Simulation summary

trigonal N3Ti2Zr [P-3m1, No. 164], C incorporated on the N sublattice (CN) (site 4 of 4), 1 out of 24 by LDA (remark: doubtful: it includes the strain energy of another functional's geometry) => ΔE_sub 2.70 eV
tetragonal As3La2PPd4 [P-4m2, No. 115], Au incorporated on the Pd sublattice (AuPd) (site 1 of 3), 1 out of 16 by r2SCAN+SOC => ΔE_sub 0.75 eV
tetragonal Ni2Si2Zr [I4/mmm, No. 139], Cu incorporated on the Ni sublattice (CuNi), 1 out of 10 by HSE => ΔE_sub 0.77 eV
La3BiSe2 [P-3m1], S substituting for Se, 1 in 8 by HSE => ΔE_sub -0.21 eV